GGA-PBE run on WCo (P6̄m2), (112̄0) surface, 4.0 Å film finished: total magnetic moment per atom = 0.7 μB per atom
r²SCAN run on RuNiCu (I4mm), (110) surface, 7.3 Å film finished: total magnetic moment per atom = 0.6 μB per atom
GGA-PBE run on Fe₂SeTe (Pmmn), (100) surface, 7.8 Å film finished: total magnetic moment per atom = 0.7 μB per atom
GGA-PBEsol run on FePtNi₂ (Pmmm), (110) surface, 8.4 Å film finished: total magnetic moment per atom = 1.1 μB per atom